potassium gold phosphide K2AuP (space group Cmcm, no. 63) | DD-r²SCANH with spin-orbit coupling | calculated VBM–CBM gap: 1.8 eV
Na4Sr2TiAs4 (space group Cc) | HSE06 | calculated VBM–CBM gap: 1.8 eV
As3Be2Ge2P (space group C2, no. 5) | HSE06 | calculated VBM–CBM gap: 1.3 eV
BCuHg2S4 (space group I-4, no. 82) | an optimally tuned hybrid with spin-orbit coupling | calculated VBM–CBM gap: 1.3 eV
HgCd2Zn2Se5 (space group I-4m2) | HSE06 | calculated VBM–CBM gap: 1.2 eV
NaCaSiO3(OH) (space group P21) | r²SCANh | calculated VBM–CBM gap: 6.1 eV
LiSn (space group Fd-3m) | r²SCAN+rVV10 | calculated VBM–CBM gap: 0.0 eV [experiment: LiSn (phase not stated): band gap 0 eV (metallic, no gap)]
Ca2O7Sb2 (space group Imma, no. 74) | DD-r²SCANH with spin-orbit coupling | calculated VBM–CBM gap: 5.3 eV [experiment: band gap 3.9 eV (weberite)]